Simulation summary

We ran DFT-r2SCAN on Zr$_{Ti}$ in ZrGa2-type TiAl$_{2}$ (1 in 12) and found that its lattice constant a is 3.929 Å, its lattice constant b is 12.15 Å, its lattice constant c is 3.997 Å, its mean distance from the doped site to its 12 nearest neighbours is 2.873 Å and its change in volume per atom is 1.237 %.
We ran PBEsol+D3(BJ) on V$_{Al}^{0}$ (site 1 of 7) in Al$_{7}$P$_{5}$As$_{2}$ (space group #8) (42-atom cell) (remark: doubtful: the moment doesn't fit the electron count, so bands are partly filled on this k-mesh) and found that its net spin moment of the cell is 2.306 μB and its largest spin moment on one atom is 0.199 μB.